Simulation summary

At the r2SCAN+rVV10 level, a Cl atom (bonded to Zn of the surface; accepting 2 H bonds from S) of reacted HCl (split into Cl (on Zn) and H (on S)) on cubic (zinc-blende) ZnS(110) with a 1:1 H2S:top-layer Zn ratio, one third of the H2S split to SH + H (θ = 0.82 nm⁻²) (remark: the surface is metastable, as it has a lower form; other products may be lower) shows a bond length Cl-Zn (to the surface) of 2.31 Å, a shortest hydrogen-bond length from H to its acceptor (accepted from S) of 2.11 Å and a height above the adsorbate-free surface's top heavy atom of -0.2 Å.